Crystal	Functional	Volume [Å³/atom]
L10 PtNi	PBEsol	12.8